Crystal; Space group; Case; Method; Remark; C_Q(¹¹⁵In) [MHz]; net spin within the atom's Voronoi cell [electrons]
bixbyite In2O3; Ia-3; Mo on In's site next to a vacancy of In, charge +1, spin 1/2, on the In site with 6 O at a mean 2.18 Å and the In site with 6 O at a mean 2.19 Å, about C1 symmetry, nucleus: In with 6 O at 2.13 to 2.22 Å, 4.16 Å from the atom with the most spin; r²SCAN on HSE06 geometries; this charge is never the stable one; 156; 0.000